First-principles data

* R-3m TlErS2(0001) on I-42d CuInS2(101): r2SCAN+rVV10 work of separation 0.387 J m⁻², shortest interatomic distance across the interface 2.72 Å, interface dipole barrier -0.478 eV
* Hf2S(10-10)/Te2SO7(010) stack: r2SCAN+rVV10 shortest interatomic distance across the interface 2.06 Å, interface dipole barrier -2.64 eV
* SrMg2As2(0001)/CuGaS2(110) stack: r2SCAN+rVV10 work of separation 0.833 J m⁻², shortest interatomic distance across the interface 2.37 Å, interface dipole barrier -1.73 eV
* NaMgAs(001) on an InGaSb2(100) [zincblende (110)] substrate, fit 2: r2SCAN+rVV10 with HSE06 band edges VBM of NaMgAs relative to InGaSb2 -0.652 eV, CBM of NaMgAs relative to InGaSb2 0.991 eV
* Pt(111) on a Sr3P4(010) substrate: r2SCAN+rVV10 with HSE06 band edges (remark: this method failed a lab check: a barrier's change between two metals on one substrate) Schottky barrier height for electrons 0.624 eV, Schottky barrier height for holes 0.877 eV
* Pt3Sn(111) on TiO2(100) (rutile structure): r2SCAN+rVV10 (remark: this method failed a lab check: a work of adhesion's change between two substrates) work of separation 0.420 J m⁻², min(W_sep, 2γ_metal) 0.418 J m⁻², Young contact angle θY 139 degrees
* RbLuS2(0001) on a cubic ZnS(111)A substrate: r2SCAN+rVV10 with HSE06 band edges VBM of RbLuS2 relative to ZnS 3.08 eV, CBM of RbLuS2 relative to ZnS 2.90 eV
* SmSI(0001)/NiF2(100) stack: r2SCAN+rVV10 work of separation 0.170 J m⁻², shortest interatomic distance across the interface 3.15 Å, interface dipole barrier -0.218 eV